DFT results

- CaMg2Bi2 (P-3m1), Fe on Mg's site: HSE06 (0/-) CTL above the VBM 0.73 eV, (0/-) CTL below the CBM 0.39 eV
- Ba3Sr3Sb2N2 (P6_3/mmc, #194), Li atom occupying a Sr lattice site: HSE06 (remark: further charges may be stable) (2+/-) CTL above the VBM 0.11 eV, (2+/-) CTL below the CBM 1.23 eV
- Sr2Sn (Pnma, #62), Sb atom occupying a Sn lattice site: r2SCAN with HSE06 band edges (+/0) CTL above the VBM 0.58 eV, (+/0) CTL below the CBM 0.01 eV
- Ag6Mo10O33 (P-1, #2), C atom occupying an O lattice site, Wyckoff 2i, at 0.19 0.18 0.52 in direct coordinates: r2SCAN with HSE06 band edges (2+/+) CTL above the VBM 1.63 eV, (2+/+) CTL below the CBM 1.49 eV
- ordered Hf0.5Zr0.5O2 (Pc, #7), La atom occupying a Zr lattice site next to a Sr atom occupying a Hf lattice site, alloy in an ordered configuration: HSE06 (0/-) CTL above the VBM 0.78 eV, (0/-) CTL below the CBM 4.80 eV, (-/3-) CTL above the VBM 1.44 eV, (-/3-) CTL below the CBM 4.14 eV
- alpha-bismuth trioxide (P2_1/c, #14), O monovacancy, at (0.28, 0.2, 0.21) on a 4e lattice site: DD-RSH-CAM (remark: further charges may be stable) (2+/0) CTL above the VBM 2.61 eV, (2+/0) CTL below the CBM 1.28 eV, (0/2-) CTL above the VBM 3.13 eV, (0/2-) CTL below the CBM 0.76 eV
- ferroelectric lithium metatantalate, Ti atom occupying a Li lattice site: r2SCAN with HSE06 band edges (3+/2+) CTL above the VBM 3.91 eV, (3+/2+) CTL below the CBM 1.47 eV, (2+/+) CTL above the VBM 4.57 eV, (2+/+) CTL below the CBM 0.81 eV
- indium orthovanadate-V, Cl atom occupying an O lattice site, Wyckoff site 4g, x = 0.25, y = 0.12, z = 0.61: r2SCAN with HSE06 band edges (remark: further charges may be stable) (+/0) CTL above the VBM 2.54 eV, (+/0) CTL below the CBM 0.49 eV
- indium(III) phosphide (InP), Mg atom occupying an In lattice site next to a Zn atom occupying an In lattice site: r2SCAN (0/2-) CTL above the VBM -0.12 eV
- PtSi3P2 (P1), S on P's site, site 1a at 0.64 0.98 0.76: r2SCAN with HSE06 band edges (+/0) CTL above the VBM 1.01 eV, (+/0) CTL below the CBM 0.01 eV
- BaZn2Si2O7 (Cmcm, #63), H interstitial: r2SCAN with HSE06 band edges (+/-) CTL above the VBM 4.03 eV, (+/-) CTL below the CBM 1.24 eV
- ScPSe3S (P-1, #2), F atom occupying a S lattice site: HSE06 (+/0) CTL above the VBM 0.75 eV, (+/0) CTL below the CBM 1.25 eV, (0/-) CTL above the VBM 1.02 eV, (0/-) CTL below the CBM 0.99 eV
- ordered Hg0.25Zn0.75Se (Pmn2_1, #31), H interstitial: HSE06 (remark: further charges may be stable) (+/-) CTL above the VBM 1.64 eV, (+/-) CTL below the CBM 0.06 eV
- SrY2S4 (Pnma, #62), H interstitial: HSE06 (+/-) CTL above the VBM 1.91 eV, (+/-) CTL below the CBM 0.85 eV
- Ba4B2ON4 (Cmce, #64), N monovacancy: DD-RSH-CAM (remark: further charges may be stable) (+/0) CTL above the VBM 3.78 eV, (+/0) CTL below the CBM 1.12 eV, (0/-) CTL above the VBM 4.08 eV, (0/-) CTL below the CBM 0.82 eV, (-/2-) CTL above the VBM 4.36 eV, (-/2-) CTL below the CBM 0.54 eV
- zinc-blende boron monophosphide, B-on-P antisite: r2SCAN with HSE06 band edges (remark: further charges may be stable) (-/2-) CTL above the VBM 1.24 eV, (-/2-) CTL below the CBM 0.73 eV